Computed values

compound, symmetry, case, method, lattice thermal conductivity in its best direction at 600 K by the Boltzmann equation in r2SCAN [W/(m K)], lattice thermal conductivity in its worst direction at 600 K by the Boltzmann equation in r2SCAN [W/(m K)], ratio of the best direction's lattice thermal conductivity to the worst's at 600 K by the Boltzmann equation in r2SCAN, mean lattice thermal conductivity with one isotope of each element at 600 K by the Boltzmann equation in r2SCAN [W/(m K)], "mean width of the phonons, as a share of their frequency, at 600 K by the Boltzmann equation in r2SCAN [%]", free path beyond which half of the heat is carried at 600 K by the Boltzmann equation in r2SCAN [nm]
rutile-type ZrO2, P42/mnm, temperature: 600, r2SCAN meta-GGA, 10.87, 7.41, 1.47, 8.62, 4.8, 12.7